DFT results

CCSD(T)//ωB97X-D3(BJ) run on the gas-phase dissociative electron attachment e⁻ + AlCl2(NH3) → AlCl2⁻ + NH3 (remark: not checked against measurements) finished: thermochemical reaction threshold ΔE(0 K) = -1.17 eV